We ran DFT-r2SCAN on a Ga atom (bonded to 5 O; to 4 O without the defect; 2.63 Å from the defect) at interstitial H (charge +1; as a hydroxyl; nearest metals Ga at 2.6 Å, Zn at 2.7 Å, In at 2.7 Å, In at 3.0 Å and In at 3.0 Å) in a-InGaZnO4 cooled at a rate of 270 × 10¹² K/s (remark: such values missed their lab check; a learned potential made the glass; includes a lasting rearrangement of the glass) and found that its ⁷¹Ga quadrupole coupling C_Q (eQV_zz/h) is 7.4 MHz and its η_Q is 0.61.